Relaxed structures from a DFT study of interstitial Si in MgZnO2 (Pmc21)

They can include metastable forms and reference structures, such as a clean host or a free molecule. Learned potentials proposed many of the starting structures, and made any amorphous part.

A periodic cell (Mg40O80SiZn40, charge +4), relaxed in r2SCAN with forces of up to 0.10 eV/Å left:
161
Lattice="13.0582 0 0 6.5291 5.614 -10.3053 6.5291 11.228 5.1527" pbc="T T T"
Mg 6.543 4.634 -7.758
Mg 13.056 4.643 -7.819
Mg 16.331 4.654 -7.799
Zn 14.663 7.487 -7.803
Zn 18.013 7.49 -7.805
Mg 9.825 4.618 -7.707
Zn 8.171 7.337 -7.668
Zn 11.449 7.401 -7.685
Mg 13.123 10.291 -7.661
Mg 16.297 10.27 -7.694
Mg 19.496 10.314 -7.69
O 16.336 6.564 -7.327
O 21.176 9.332 -7.309
O 11.498 9.312 -7.172
O 6.511 6.499 -7.112
O 9.822 6.499 -7.086
O 13.095 6.484 -7.116
O 14.702 9.311 -7.066
O 17.925 9.343 -7.135
Mg 9.819 10.209 -7.064
O 13.116 12.148 -7.087
O 16.317 12.144 -7.119
O 19.523 12.164 -7.131
Zn 14.711 3.591 -5.414
Mg 16.445 6.667 -5.421
Mg 22.867 12.298 -5.287
Zn 4.864 3.782 -5.223
Mg 13.048 6.534 -5.178
Zn 8.045 9.285 -5.166
Mg 19.549 12.197 -5.158
Zn 14.714 14.963 -5.167
Zn 17.936 14.953 -5.197
Zn 21.208 15.007 -5.182
Zn 24.523 15.011 -5.164
Zn 11.478 3.744 -5.107
Zn 8.166 3.756 -5.147
Mg 6.529 6.527 -5.149
Mg 9.81 6.531 -5.118
Zn 11.561 9.284 -5.121
Zn 14.733 9.313 -5.096
Zn 17.939 9.363 -5.147
Mg 13.107 12.183 -5.119
Mg 16.323 12.188 -5.142
O 16.251 4.773 -4.898
O 9.797 10.309 -4.91
O 11.443 13.094 -4.657
O 21.218 13.088 -4.7
O 8.166 7.449 -4.588
O 17.973 7.476 -4.571
O 19.58 10.312 -4.583
O 13.092 15.934 -4.572
O 19.565 15.926 -4.616
O 22.857 15.919 -4.617
O 6.492 4.67 -4.532
O 9.836 4.671 -4.523
O 11.457 7.433 -4.548
O 13.11 10.281 -4.525
O 16.323 10.297 -4.524
O 14.712 13.099 -4.542
O 17.946 13.098 -4.55
O 16.34 15.903 -4.524
O 13.278 4.705 -4.366
O 14.771 7.295 -4.433
Mg 15.036 5.439 -3.602
Mg 9.802 10.254 -2.766
Zn 4.84 1.843 -2.656
Zn 14.757 1.846 -2.672
Zn 21.219 13.035 -2.711
Zn 11.43 13.117 -2.658
Zn 11.406 1.832 -2.576
Zn 8.15 1.89 -2.587
Mg 9.73 4.63 -2.564
Mg 6.449 4.665 -2.583
Zn 11.418 7.444 -2.552
Zn 8.155 7.456 -2.577
Zn 17.974 7.462 -2.604
Mg 16.357 10.325 -2.552
Mg 19.572 10.251 -2.591
Zn 14.715 13.12 -2.559
Zn 17.971 13.121 -2.566
Mg 13.053 10.334 -2.545
Mg 12.956 4.55 -2.369
Zn 14.583 7.675 -2.419
O 21.211 14.932 -2.171
O 14.972 3.967 -2.097
O 16.293 6.197 -2.108
O 8.188 9.361 -2.096
O 11.422 9.352 -2.083
O 9.804 12.107 -2.117
O 11.425 14.977 -2.058
O 8.067 3.772 -1.982
O 6.501 6.517 -1.969
O 9.793 6.507 -1.983
O 13.142 6.465 -1.972
O 17.937 9.309 -1.999
O 19.602 12.13 -2.023
O 13.048 12.196 -1.997
O 16.349 12.179 -1.951
O 14.702 15 -1.967
O 11.336 3.707 -1.931
O 4.69 3.865 -1.862
O 14.71 9.461 -1.938
O 18.011 14.999 -1.923
Si 16.36 4.663 -1.517
Mg 6.531 0.933 -0.056
Zn 8.191 9.384 -0.079
Zn 11.408 9.389 -0.059
Mg 9.818 12.164 -0.136
Mg 19.597 12.169 -0.051
Mg 3.277 0.896 0
Mg 13.084 0.936 -0.045
Mg 9.792 0.966 0.005
Zn 8.177 3.757 -0.013
Mg 6.551 6.611 -0.001
Mg 9.785 6.582 -0.004
Mg 13.049 6.605 0.023
Zn 17.963 9.372 -0.001
Mg 13.049 12.248 -0.025
Mg 16.343 12.221 0.015
Zn 11.336 3.727 0.052
O 3.241 4.7 0.15
Zn 14.697 9.45 0.078
Zn 5.116 3.629 0.285
O 8.129 1.879 0.538
O 11.467 1.854 0.536
O 11.417 7.505 0.542
O 21.253 13.068 0.528
O 1.665 1.805 0.615
O 4.895 1.803 0.616
Zn 14.587 3.668 0.594
O 9.763 4.719 0.64
O 13.02 4.721 0.597
O 8.175 7.515 0.564
O 14.653 7.529 0.603
O 18.002 7.498 0.63
O 9.798 10.34 0.557
O 16.354 10.34 0.61
O 19.613 10.312 0.555
O 13.023 10.362 0.559
O 11.384 13.142 0.555
O 14.694 13.106 0.589
O 18.006 13.104 0.599
O 6.567 4.753 0.664
Mg 16.323 6.62 0.795
Zn 11.364 7.524 2.539
Mg 6.565 10.326 2.531
Mg 9.788 10.291 2.526
Mg 13.021 10.332 2.537
Zn 8.196 7.525 2.555
Zn 5.077 7.588 2.63
Zn 14.528 7.585 2.628
Mg 16.332 10.306 2.583
O 16.322 6.534 2.916
O 8.17 9.399 3.148
O 11.413 9.393 3.126
O 14.667 9.436 3.123
O 17.987 9.436 3.149
O 12.997 12.22 3.138
O 19.654 12.232 3.138
O 9.79 12.174 3.187
O 16.3 12.171 3.182

A periodic cell (Mg16O32SiZn16, charge +4), relaxed in r2SCAN with forces of up to 0.35 eV/Å left:
65
Lattice="-6.5291 5.614 5.1527 -6.5291 5.614 -5.1527 -6.5291 -5.614 5.1527" pbc="T T T"
Mg -6.429 4.911 -2.918
O -8.065 3.748 -2.586
O -5.089 3.78 -1.92
O -9.783 6.487 -1.948
Zn -6.925 3.079 -1.179
Mg -9.817 1.02 0.023
Mg -12.983 6.541 -0.023
Mg -9.769 6.504 0.024
Zn -11.244 9.29 0.005
Mg -3.28 1.059 0.073
Zn -4.774 3.741 0.129
Zn -11.43 3.759 0.053
Mg -6.568 0.882 0.224
O -13.029 10.378 0.236
O -6.885 4.504 0.425
O -8.171 2.242 0.465
O -11.425 1.909 0.628
O -4.971 1.903 0.62
O -11.397 7.449 0.623
O -13.013 4.742 0.689
O -9.62 4.592 0.754
Si -8.232 3.79 1.041
Zn -14.854 7.292 2.332
Mg -3.296 -0.937 2.5
Mg -9.844 -0.956 2.642
Zn -4.846 1.85 2.617
Zn -11.498 1.966 2.596
Mg -16.338 4.67 2.625
Zn -11.39 7.466 2.568
Mg -6.545 -1.021 2.66
Zn -14.708 1.937 2.662
O -8.14 3.726 2.705
Mg -13.099 4.738 2.665
O -6.5 0.899 3.148
Zn -8.193 1.712 3.066
Mg -9.874 4.733 3.059
O -4.854 -1.841 3.23
O -13.075 0.95 3.185
O -9.897 0.937 3.18
O -4.865 3.709 3.185
O -14.71 3.816 3.227
O -11.51 3.798 3.243
O -16.362 6.549 3.205
O -8.217 -1.82 3.264
Mg -6.483 4.709 3.278
O -9.807 6.634 3.261
O -13.16 6.728 3.327
Mg -6.566 -4.434 5.12
Mg -9.93 0.948 5.141
Zn -8.137 -1.809 5.237
Mg -13.147 0.914 5.156
Zn -14.734 3.723 5.197
Zn -11.567 3.675 5.214
O -8.182 1.811 5.497
Zn -8.17 3.747 5.599
O -9.845 4.709 5.557
O -8.193 -3.681 5.831
O -9.808 -0.866 5.809
O -14.735 1.849 5.764
O -11.519 1.812 5.781
O -16.322 4.769 5.832
O -13.124 4.66 5.857
Zn -14.722 1.947 7.726
Zn -11.467 1.899 7.75
O -13.109 1.003 8.327

A periodic cell (Mg16O32SiZn16), relaxed in r2SCAN with forces of up to 0.18 eV/Å left:
65
Lattice="-6.5291 5.614 5.1527 -6.5291 5.614 -5.1527 -6.5291 -5.614 5.1527" pbc="T T T"
O -5.721 4.85 -4.441
Mg -6.401 4.687 -2.554
O -8.093 3.804 -2.085
O -4.787 3.757 -1.956
O -9.851 6.549 -2.031
Si -12.313 9.055 -0.275
Mg -3.234 0.874 -0.072
Zn -11.441 3.844 -0.082
Zn -8.214 3.936 -0.093
Mg -9.896 6.8 -0.068
Mg -6.563 0.944 -0.004
Mg -12.928 0.984 0.009
Mg -9.685 1.163 0.033
Zn -4.939 3.654 0.025
O -8.062 2.101 0.485
O -6.505 4.739 0.521
O -9.861 4.895 0.465
O -11.783 7.533 0.474
O -4.873 1.78 0.554
O -11.353 1.997 0.585
O -13.093 4.66 0.609
O -8.961 -0.353 1.1
Mg -9.93 4.728 2.421
Mg -6.564 -1.019 2.495
Mg -3.229 -0.953 2.495
Zn -5.008 1.719 2.501
Zn -8.28 1.831 2.459
Mg -6.751 4.669 2.453
Zn -14.712 1.834 2.553
Zn -11.415 1.905 2.571
Mg -13.084 4.693 2.559
Zn -14.749 7.487 2.61
Zn -11.501 7.527 2.57
Mg -16.433 4.548 2.716
Mg -9.636 -0.866 2.882
O -8.384 3.737 2.907
O -4.874 -1.858 3.098
O -6.659 0.845 3.109
O -13.056 0.941 3.149
O -14.679 3.727 3.121
O -11.47 3.783 3.128
O -9.862 6.567 3.1
O -5.227 3.636 3.204
O -13.09 6.553 3.176
O -8.083 -1.945 3.323
O -16.385 6.461 3.253
O -9.865 0.993 3.368
Zn -8.159 3.491 4.928
Mg -6.814 0.833 5.076
Mg -13.076 0.979 5.109
Zn -14.409 3.727 5.099
Zn -11.275 3.696 5.096
Zn -8.183 -1.971 5.292
Mg -9.965 0.845 5.308
Zn -16.716 4.084 5.512
O -8.12 -3.885 5.732
O -9.63 4.61 5.667
O -12.847 4.684 5.698
O -8.366 1.684 5.841
O -14.674 1.866 5.752
O -11.512 1.872 5.798
O -9.861 -1.045 5.873
Zn -14.703 1.859 7.743
Zn -11.466 1.844 7.77
O -13.092 0.857 8.358

A periodic cell (Mg16O32SiZn16, charge +3, atomic moments summing to 0.5 μB), relaxed in r2SCAN with forces of up to 0.18 eV/Å left:
65
Lattice="-6.5291 5.614 5.1527 -6.5291 5.614 -5.1527 -6.5291 -5.614 5.1527" pbc="T T T"
Mg -6.53 4.593 -2.638
Mg -9.75 4.621 -2.512
O -9.793 6.489 -1.952
O -8.122 3.732 -1.927
O -4.937 3.732 -1.928
Mg -9.664 0.859 -0.006
Mg -6.53 0.933 0.022
Mg -3.396 0.858 -0.004
Zn -8.18 3.695 0.042
Zn -4.88 3.694 0.042
Zn -11.425 3.852 -0.015
Mg -9.721 6.508 0.021
Mg -13.058 6.576 0.045
Zn -11.384 9.254 0.03
O -11.348 1.85 0.273
O -13.058 10.231 0.44
Mg -13.058 0.936 0.478
O -8.13 1.842 0.639
O -4.93 1.841 0.638
O -13.058 4.686 0.63
O -11.357 7.402 0.621
O -9.778 4.657 0.651
O -6.529 4.816 0.784
Zn -14.969 1.825 2.262
Zn -11.148 1.825 2.26
O -13.059 0.981 2.521
Mg -9.838 -0.993 2.639
Mg -6.529 -0.961 2.591
Zn -8.134 1.803 2.624
Zn -4.927 1.804 2.623
Mg -16.252 4.548 2.613
Mg -9.867 4.548 2.613
Mg -13.058 4.698 2.568
Zn -14.659 7.473 2.591
Zn -11.458 7.472 2.592
Mg -6.53 4.476 2.93
O -8.165 -1.863 3.132
O -4.894 -1.864 3.132
O -9.797 0.874 3.203
O -6.53 0.873 3.237
O -8.244 3.676 3.204
O -4.816 3.677 3.204
O -16.24 6.413 3.188
O -9.879 6.412 3.19
O -13.059 6.505 3.217
O -14.556 3.543 3.263
O -11.561 3.541 3.263
Mg -13.059 2.269 3.966
Zn -8.163 -1.76 5.138
Mg -9.867 0.894 5.175
Zn -8.204 3.64 5.183
Zn -14.75 3.783 5.316
Zn -11.366 3.785 5.315
O -8.24 -3.764 5.426
O -14.349 1.615 5.514
O -11.768 1.615 5.516
O -9.811 -0.958 5.804
O -8.23 1.788 5.773
O -13.059 4.623 5.755
O -9.77 4.65 5.829
O -16.346 4.65 5.827
Si -13.059 0.823 6.178
O -13.06 0.921 7.848
Zn -14.835 1.865 8.294
Zn -11.283 1.865 8.287

A periodic cell (Mg16O32SiZn16, charge +4), relaxed in HSE06 with forces of up to 0.11 eV/Å left:
65
Lattice="-6.5291 5.614 5.1527 -6.5291 5.614 -5.1527 -6.5291 -5.614 5.1527" pbc="T T T"
Mg -9.726 4.725 -2.568
O -7.816 3.982 -2.2
O -5.243 3.983 -2.197
O -9.785 6.572 -1.927
Si -6.531 4.786 -1.557
Zn -11.157 9.408 -0.299
Mg -6.529 0.965 0.014
Zn -11.458 3.762 0.013
Mg -9.852 6.667 0.036
Mg -9.835 1 0.057
Mg -3.225 1 0.058
O -6.531 4.677 0.105
O -11.464 1.887 0.645
O -8.163 1.873 0.562
O -4.897 1.874 0.563
Zn -8.298 3.75 0.583
Zn -4.761 3.749 0.574
O -13.059 4.728 0.635
O -9.864 4.805 0.621
O -11.557 7.689 0.685
Mg -13.058 8.953 1.397
Mg -6.529 -0.957 2.62
Mg -9.863 -0.889 2.587
Zn -8.161 1.76 2.563
Zn -4.898 1.762 2.563
Zn -14.716 1.916 2.611
Zn -11.402 1.916 2.611
Mg -13.059 4.677 2.595
Mg -16.195 4.753 2.579
Mg -9.923 4.753 2.581
Zn -14.746 7.442 2.725
Zn -11.37 7.439 2.724
O -8.234 3.765 2.872
O -4.824 3.765 2.874
Mg -6.529 4.689 3.076
O -8.232 -1.79 3.196
O -4.827 -1.79 3.196
O -6.529 0.937 3.206
O -9.803 0.959 3.225
O -14.659 3.768 3.213
O -11.459 3.767 3.213
O -16.333 6.589 3.24
O -13.058 6.616 3.17
O -9.783 6.589 3.241
O -13.059 0.781 3.345
Zn -8.43 3.794 4.854
Mg -6.53 -4.592 5.1
Mg -6.53 0.921 5.144
O -6.53 4.627 5.11
Zn -8.13 -1.852 5.166
Mg -9.737 1.055 5.189
Zn -14.658 3.81 5.196
Zn -11.46 3.81 5.196
Mg -13.059 1.131 5.492
O -8.125 -3.727 5.798
O -9.726 -0.809 5.772
O -14.764 1.937 5.781
O -11.354 1.937 5.781
O -8.031 2.075 5.838
O -16.324 4.742 5.762
O -13.059 4.743 5.808
O -9.793 4.742 5.76
Zn -14.733 1.976 7.755
Zn -11.385 1.976 7.756
O -13.059 1.004 8.17

A periodic cell (Mg16O32SiZn16, charge +3, net moment 1 μB), relaxed in HSE06 with forces of up to 0.13 eV/Å left:
65
Lattice="-6.5291 5.614 5.1527 -6.5291 5.614 -5.1527 -6.5291 -5.614 5.1527" pbc="T T T"
Mg -9.726 4.723 -2.559
O -7.815 3.997 -2.209
O -5.244 3.997 -2.207
O -9.783 6.57 -1.924
Si -6.53 4.799 -1.563
Zn -11.154 9.408 -0.301
Mg -6.53 0.963 0.02
Zn -11.457 3.762 0.011
Mg -9.855 6.67 0.039
Mg -9.836 0.997 0.059
Mg -3.223 0.997 0.059
O -6.53 4.689 0.098
O -11.465 1.886 0.643
O -8.166 1.87 0.562
O -4.894 1.869 0.562
Zn -8.291 3.755 0.579
Zn -4.768 3.754 0.574
O -13.059 4.726 0.638
O -9.871 4.807 0.619
O -11.558 7.688 0.686
Mg -13.058 8.955 1.394
Mg -6.529 -0.961 2.619
Mg -9.863 -0.891 2.595
Zn -8.16 1.762 2.564
Zn -4.899 1.763 2.564
Zn -14.717 1.914 2.611
Zn -11.4 1.914 2.61
Mg -13.059 4.676 2.596
Mg -16.194 4.752 2.576
Mg -9.924 4.752 2.577
Zn -14.746 7.44 2.731
Zn -11.372 7.438 2.73
O -8.235 3.766 2.865
O -4.823 3.765 2.867
Mg -6.529 4.689 3.068
O -8.229 -1.793 3.194
O -4.83 -1.793 3.194
O -6.529 0.928 3.209
O -9.806 0.957 3.229
O -14.659 3.766 3.212
O -11.459 3.766 3.212
O -16.339 6.58 3.245
O -13.059 6.603 3.181
O -9.779 6.581 3.245
O -13.059 0.796 3.343
Zn -8.434 3.793 4.851
Mg -6.53 -4.595 5.099
Mg -6.53 0.919 5.146
O -6.53 4.629 5.108
Zn -8.131 -1.852 5.164
Mg -9.733 1.056 5.192
Zn -14.662 3.814 5.196
Zn -11.456 3.814 5.196
Mg -13.059 1.135 5.484
O -8.123 -3.728 5.796
O -9.718 -0.806 5.771
O -14.764 1.939 5.779
O -11.354 1.939 5.779
O -8.03 2.074 5.839
O -16.323 4.744 5.773
O -13.059 4.74 5.81
O -9.795 4.744 5.771
Zn -14.735 1.969 7.756
Zn -11.383 1.968 7.756
O -13.059 1.006 8.178

A periodic cell (Mg16O32SiZn16, charge +2), relaxed in HSE06 with forces of up to 0.21 eV/Å left:
65
Lattice="-6.5291 5.614 5.1527 -6.5291 5.614 -5.1527 -6.5291 -5.614 5.1527" pbc="T T T"
Mg -6.52 4.715 -2.71
O -8.166 3.589 -2.585
O -9.802 6.514 -1.962
O -5.024 3.785 -1.917
Zn -8.059 2.891 -0.782
Mg -6.433 0.748 0.016
Mg -9.91 0.767 -0.01
Mg -9.81 6.699 0.006
Zn -11.428 9.271 0.014
Mg -13.081 1.119 0.067
Mg -3.264 1.105 0.053
Zn -11.345 3.769 0.052
Zn -5.002 3.777 0.062
O -13.079 10.364 0.373
O -8.175 1.368 0.488
O -11.378 1.902 0.603
O -4.965 1.899 0.598
O -13.008 4.677 0.599
O -11.49 7.444 0.628
O -9.656 4.938 0.893
Si -8.123 4.262 0.962
O -6.624 4.995 0.952
Zn -14.731 7.119 2.288
Zn -8.171 1.653 2.436
Mg -3.288 -0.91 2.463
Mg -9.846 -1.01 2.633
Mg -6.503 -1.02 2.634
Zn -11.425 1.87 2.572
Zn -4.918 1.856 2.571
O -8.156 3.778 2.586
Mg -13.065 4.621 2.562
Zn -11.479 7.516 2.609
Zn -14.703 1.904 2.657
Mg -9.886 4.787 2.945
Mg -6.446 4.799 3.016
O -9.825 0.893 3.124
O -6.52 0.882 3.122
O -8.177 -1.824 3.211
O -4.799 -1.832 3.235
O -13.068 0.905 3.184
O -11.458 3.733 3.184
O -4.884 3.71 3.196
O -14.701 3.786 3.2
O -16.347 6.48 3.158
O -13.095 6.514 3.183
O -9.821 6.682 3.265
Mg -9.849 0.892 5.062
Mg -6.497 0.891 5.062
Zn -8.17 -1.833 5.173
Mg -13.055 1.109 5.155
Zn -11.426 3.678 5.158
Zn -14.706 3.811 5.193
O -8.172 1.749 5.528
Zn -8.174 3.668 5.556
O -9.789 4.753 5.557
O -9.861 -0.939 5.744
O -14.703 1.924 5.75
O -8.177 -3.677 5.843
O -11.374 1.85 5.769
O -16.407 4.575 5.829
O -12.998 4.558 5.83
Mg -9.818 -1.015 7.706
Zn -14.705 1.931 7.73
Zn -11.411 1.903 7.75
O -13.064 1.09 8.438

A periodic cell (Mg16O32SiZn16), relaxed in HSE06 with forces of up to 0.14 eV/Å left:
65
Lattice="-6.5291 5.614 5.1527 -6.5291 5.614 -5.1527 -6.5291 -5.614 5.1527" pbc="T T T"
Mg -6.521 4.673 -2.625
O -8.161 3.882 -2.017
O -9.818 6.551 -2.021
O -4.978 3.736 -1.927
Mg -3.278 0.949 -0.097
Mg -9.874 1.014 0.013
Mg -6.449 1.014 0.013
Zn -11.325 3.722 0.03
Zn -4.997 3.723 0.029
Mg -9.864 6.504 -0.045
Zn -11.385 9.402 0.03
Zn -8.163 3.65 0.07
Mg -13.085 6.726 0.061
O -13.053 4.764 0.384
O -11.503 1.886 0.606
O -4.821 1.887 0.605
O -11.406 7.525 0.588
O -13.045 10.343 0.564
O -9.84 4.737 0.667
O -6.484 4.734 0.666
O -9.996 -0.805 0.939
O -6.325 -0.803 0.941
O -8.161 0.726 0.894
Si -8.16 -0.935 0.953
Zn -14.691 1.603 2.356
Mg -13.016 4.732 2.425
Mg -3.274 -0.942 2.528
Zn -8.162 1.988 2.49
O -8.162 -1.607 2.554
Zn -11.421 1.95 2.582
Zn -4.904 1.949 2.581
O -14.691 3.647 2.55
Mg -9.788 4.693 2.605
Mg -6.536 4.692 2.604
Zn -11.423 7.52 2.558
Zn -14.691 7.579 2.748
Mg -9.963 -0.792 2.938
Mg -6.361 -0.792 2.94
O -13.036 0.938 3.133
O -9.763 6.615 3.107
O -4.817 -1.878 3.227
O -11.483 3.834 3.186
O -8.162 3.827 3.232
O -4.841 3.833 3.185
O -16.346 6.521 3.182
O -13.035 6.521 3.182
O -9.806 1.11 3.285
O -6.519 1.11 3.286
Zn -14.688 3.251 4.436
Mg -6.517 -4.666 5.056
Mg -12.989 0.888 5.108
Mg -9.768 1.111 5.212
Zn -11.467 3.788 5.184
Zn -8.162 3.775 5.191
Zn -8.162 -1.889 5.518
O -9.8 -0.85 5.539
O -8.162 -3.801 5.562
O -14.691 1.644 5.568
O -11.447 1.911 5.741
O -9.807 4.73 5.716
O -8.162 1.933 5.892
Zn -14.69 1.882 7.526
Mg -9.837 -0.882 7.578
Zn -11.43 1.905 7.71
O -13.089 1 8.26

A periodic cell (Mg16O32SiZn16, charge +1, net moment 1 μB), relaxed in HSE06 with forces of up to 0.20 eV/Å left:
65
Lattice="-6.5291 5.614 5.1527 -6.5291 5.614 -5.1527 -6.5291 -5.614 5.1527" pbc="T T T"
O -6.587 4.881 -4.137
Si -7.063 5.563 -2.611
Mg -9.842 4.796 -2.497
O -4.844 3.482 -2.039
O -7.869 4.173 -2.041
O -9.995 6.651 -1.898
Zn -4.958 3.817 -0.1
Mg -6.544 1.014 -0.033
Mg -3.28 1.007 0.023
Zn -11.45 3.794 0.016
Zn -8.111 3.844 0.015
Mg -9.821 6.65 0.035
Zn -11.228 9.4 -0.049
Mg -9.838 0.993 0.08
O -8.179 1.95 0.501
O -4.925 1.919 0.544
O -9.787 4.748 0.562
O -13.075 4.755 0.612
O -11.456 1.924 0.661
O -6.524 4.71 0.715
O -11.536 7.606 0.718
Mg -12.963 8.666 2
Mg -6.548 -0.92 2.545
Zn -14.857 1.91 2.491
Zn -8.107 1.903 2.507
Zn -5.008 1.928 2.51
Mg -9.756 4.575 2.53
Zn -11.3 1.893 2.626
Mg -13.075 4.642 2.573
Mg -6.548 4.711 2.64
Mg -9.882 -0.923 2.651
Zn -14.888 7.131 2.669
Zn -11.136 7.23 2.71
O -8.18 -1.817 3.113
O -14.747 3.768 3.144
O -13.048 6.631 3.105
O -4.9 -1.813 3.189
O -6.557 0.933 3.169
O -9.657 0.981 3.205
O -8.134 3.748 3.234
O -11.425 3.765 3.18
O -4.958 3.774 3.222
O -9.585 6.371 3.229
O -16.493 6.436 3.272
O -12.329 0.389 3.459
Zn -8.202 -1.734 5.087
Mg -6.52 0.961 5.105
Zn -8.303 3.854 5.145
Mg -6.587 -4.48 5.176
Mg -9.752 1.059 5.158
Zn -14.68 3.778 5.151
Zn -11.438 3.823 5.178
Mg -12.962 0.955 5.278
O -8.254 -3.581 5.623
O -9.845 -0.814 5.713
O -14.656 1.882 5.725
O -13.072 4.765 5.719
O -11.367 1.96 5.791
O -16.299 4.748 5.826
O -9.824 4.779 5.845
O -8.017 2.043 5.931
Mg -9.88 -0.999 7.667
Zn -14.638 1.924 7.734
Zn -11.46 1.936 7.762
O -13.048 0.952 8.391

A periodic cell (Mg16O32SiZn16, charge +4), relaxed in DD-RSH-CAM with forces of up to 0.16 eV/Å left:
65
Lattice="-6.5291 5.614 5.1527 -6.5291 5.614 -5.1527 -6.5291 -5.614 5.1527" pbc="T T T"
Mg -9.741 4.739 -2.583
O -7.81 3.982 -2.231
O -5.248 3.981 -2.228
O -9.784 6.573 -1.917
Si -6.53 4.774 -1.591
Zn -11.163 9.41 -0.285
Mg -9.824 1 0.043
Mg -6.53 0.961 0.024
Mg -3.234 1 0.044
Zn -11.45 3.767 0.01
Mg -9.839 6.648 0.041
O -6.529 4.674 0.06
O -11.452 1.882 0.64
O -8.162 1.875 0.579
O -4.897 1.874 0.579
Zn -8.274 3.761 0.604
Zn -4.784 3.759 0.6
O -13.059 4.728 0.634
O -9.86 4.799 0.639
O -11.565 7.694 0.691
Mg -13.058 8.947 1.393
Mg -9.848 -0.874 2.57
Mg -6.53 -0.949 2.618
Zn -8.16 1.767 2.573
Zn -4.898 1.768 2.573
Zn -14.728 1.922 2.604
Zn -11.39 1.921 2.604
Mg -13.059 4.679 2.592
Mg -16.197 4.758 2.586
Mg -9.922 4.759 2.587
Zn -14.742 7.431 2.721
Zn -11.377 7.429 2.719
O -8.226 3.778 2.876
O -4.834 3.778 2.879
Mg -6.53 4.707 3.121
O -8.231 -1.787 3.189
O -4.828 -1.787 3.189
O -6.529 0.936 3.215
O -9.805 0.96 3.236
O -14.66 3.772 3.21
O -11.459 3.772 3.21
O -16.336 6.591 3.235
O -13.06 6.61 3.187
O -9.782 6.592 3.236
O -13.06 0.764 3.312
Zn -8.425 3.796 4.867
Mg -6.529 -4.592 5.126
Mg -6.529 0.92 5.146
O -6.53 4.618 5.121
Zn -8.138 -1.847 5.163
Mg -9.749 1.035 5.195
Zn -14.653 3.807 5.197
Zn -11.465 3.807 5.197
Mg -13.059 1.127 5.423
O -8.136 -3.732 5.793
O -9.728 -0.815 5.79
O -14.751 1.924 5.777
O -11.367 1.923 5.777
O -8.023 2.08 5.843
O -16.315 4.746 5.752
O -13.059 4.741 5.812
O -9.803 4.746 5.751
Zn -14.718 1.968 7.758
Zn -11.399 1.968 7.758
O -13.059 1.008 8.224

A periodic cell (Mg16O32SiZn16, charge +3, net moment 1 μB), relaxed in DD-RSH-CAM with forces of up to 0.14 eV/Å left:
65
Lattice="-6.5291 5.614 5.1527 -6.5291 5.614 -5.1527 -6.5291 -5.614 5.1527" pbc="T T T"
Mg -9.739 4.736 -2.577
O -7.809 3.996 -2.245
O -5.25 3.996 -2.243
O -9.783 6.569 -1.913
Si -6.53 4.787 -1.605
Zn -11.158 9.41 -0.286
Mg -9.825 0.999 0.045
Mg -6.53 0.959 0.029
Mg -3.234 0.999 0.045
Zn -11.448 3.767 0.009
O -6.53 4.689 0.045
Mg -9.841 6.65 0.044
O -11.453 1.882 0.638
O -8.164 1.871 0.578
O -4.895 1.871 0.578
Zn -8.265 3.765 0.606
Zn -4.794 3.765 0.603
O -13.058 4.725 0.636
O -9.866 4.801 0.639
O -11.567 7.691 0.692
Mg -13.058 8.949 1.388
Mg -6.53 -0.952 2.618
Mg -9.849 -0.877 2.576
Zn -8.159 1.769 2.574
Zn -4.9 1.769 2.574
Zn -14.731 1.918 2.603
Zn -11.387 1.918 2.603
Mg -13.059 4.678 2.593
Mg -16.195 4.755 2.585
Mg -9.923 4.756 2.586
Zn -14.74 7.428 2.726
Zn -11.378 7.428 2.726
O -8.227 3.779 2.873
O -4.832 3.779 2.874
Mg -6.529 4.708 3.113
O -8.229 -1.79 3.187
O -4.83 -1.79 3.187
O -6.53 0.927 3.217
O -9.805 0.955 3.24
O -14.658 3.769 3.209
O -11.459 3.769 3.209
O -16.34 6.583 3.239
O -13.059 6.596 3.197
O -9.778 6.584 3.239
O -13.059 0.78 3.308
Zn -8.43 3.795 4.866
Mg -6.529 -4.596 5.127
Mg -6.53 0.916 5.147
O -6.53 4.618 5.117
Zn -8.14 -1.847 5.162
Mg -9.747 1.036 5.197
Zn -14.657 3.811 5.197
Zn -11.46 3.811 5.197
Mg -13.059 1.13 5.419
O -8.135 -3.733 5.791
O -9.723 -0.813 5.791
O -14.75 1.927 5.776
O -11.367 1.927 5.776
O -8.021 2.077 5.844
O -13.059 4.739 5.814
O -16.312 4.75 5.761
O -9.805 4.75 5.76
Zn -14.72 1.962 7.759
Zn -11.398 1.962 7.76
O -13.059 1.011 8.234
